{"compound": "Mg2Al2O5", "space_group": "P63/mmc", "method": "SCAN", "hole mass (harmonic mean over directions) [m_e]": 2.351, "median energy of the optical transitions [eV]": 12.22}
{"compound": "Hg3AsI3", "space_group": "Pm", "method": "r²SCAN", "hole mass (harmonic mean over directions) [m_e]": 0.111, "shear modulus (Hill average) [GPa]": 5.09, "Young's modulus (Hill average) [GPa]": 13.68, "Poisson's ratio (Hill average)": 0.345, "longitudinal speed of sound in a polycrystal [km/s]": 1.795}
{"compound": "Au2SiSe2S", "space_group": "Cmc21", "method": "r²SCAN", "hole mass (harmonic mean over directions) [m_e]": 0.833}
{"compound": "Cd5Mg2Te7", "space_group": "R3m", "system": "-2.4% [0001] uniaxial strain, lateral dimensions fixed", "method": "GGA-PBEsol", "hole mass (harmonic mean over directions) [m_e]": 0.230, "energy relative to the unstrained cell [meV/atom]": 4.043, "uniaxial stress, positive in tension [GPa]": -1.555}